ScRuB4 (Cmmm) | r²SCAN | net magnetic moment 0.0 μB per atom
WBe2 (Fd-3m) | GGA-PBEsol | net magnetic moment 0.0 μB per atom
CsIr2As2 (I4/mmm) | r2SCAN+rVV10 | net magnetic moment 0.0 μB per atom
germanium monohydride (P63/mmc) | HSE06+D3 | net magnetic moment 0.0 μB per atom
HfCu (P4/nmm) | GGA-PBEsol | net magnetic moment 0.0 μB per atom
CsMnCrBr6 (F-43m) | r2SCAN+U+rVV10 | net magnetic moment 0.9 μB per atom
Li2CrO3 (I4/mmm) | r2SCAN+U | net magnetic moment 0.0 μB per atom
NaBeAs (P-6m2) | r2SCAN+rVV10 | net magnetic moment 0.0 μB per atom
Ti2Al7C (R-3m) | GGA-PBEsol | net magnetic moment 0.0 μB per atom
NaLiTl (P-3m1) | r²SCAN | net magnetic moment 0.0 μB per atom
Ba3TiS5 (Pnma) | r2SCAN+rVV10 | net magnetic moment 0.0 μB per atom
Ta5SnH4 (P-4m2) | r²SCAN | net magnetic moment 0.0 μB per atom